First-principles data

Formula	Symmetry	Theory	Remark	Result	experiment
C4H16Cl2CuN4O8	P-1	r2SCAN+rVV10	-	elastic constant (C44) 8.7 GPa; elastic constant (C55) 9.5 GPa; elastic constant (C66) 13.4 GPa; elastic constant (C14) 4.8 GPa; elastic constant (C15) 3.2 GPa; elastic constant (C16) 4.5 GPa	-
Sr3Ir7Ga2	R-3m, #166	DFT-r2SCAN	-	width of hyperbolic range 0.00 eV; mean interband ε2 from 800 to 2500 nm 57	-
Ca2Mg3Pd4	Cmce	DFT-r2SCAN	-	states at the Fermi level 0.33 per eV per atom	-
Y3Zr3TaN8	R-3m, #166	DFT-r2SCAN	-	field gradient Vzz (Ta) 1.91 ×10²¹ V/m²; field gradient's asymmetry (Ta) 0.00; quadrupole coupling size (Ta) 146 MHz; highest NQR line (Ta) 31.3 MHz	-
Ca10(AsO4)6Se	P-3	DFT-r2SCAN	-	electron mass (in the ab plane) 0.46 m_e; electron mass (along c) 0.48 m_e	-
K4Na2Fe(HF2)3F6	P2, #3	r2SCAN+U	-	mean Bader basin volume (K) 19.2 Å³; mean Bader basin volume (Na) 7.5 Å³; mean Bader basin volume (Fe) 7.1 Å³; mean Bader basin volume (H) 0.8 Å³; mean Bader basin volume (F) 15.6 Å³	-
SrGeN2	I-42d, #122	DFT-r2SCAN	-	hole mass (in the ab plane) 2.9 m_e; hole mass (along c) 0.72 m_e	-
Ca2AgSbSe4	P2/m, #10	r2SCAN+rVV10 shifted to the HSE06 gap	-	refractive index at long wavelengths 3.00; electronic permittivity 8.97; refractive index at 589 nm 3.59; birefringence at long wavelengths 0.138; birefringence at 589 nm 0.275; onset of direct absorption at 1 per μm 1.58 eV	-
zinc-blende gallium antimonide	-	r2SCAN+rVV10	-	bulk modulus 56 GPa	bulk modulus = 56 GPa (zincblende)
Ba4Au9Al13	P-6m2	DFT-r2SCAN	-	interband ε2 (3 eV) 11; interband ε2 (5 eV) 4.8	-
MgTi5Co4	P4/mmm, #123	DFT-r2SCAN	-	resistivity times mean free path along worst axis 417 ×10⁻¹⁶ Ω m²	-
Mg4Rh2GaSi	P-6m2, #187	DFT-r2SCAN	metallic, and in good metals electrons carry most of the heat	bulk over shear modulus 1.94; longitudinal sound speed 5.69 km/s; transverse sound speed 3.14 km/s; mean sound speed 3.50 km/s; Debye temperature 404 K; minimum lattice thermal conductivity 1.0 W/(m K)	-